Simulation summary

[PBEsol] SnGe in R-3m: volume = 29 Å^3/atom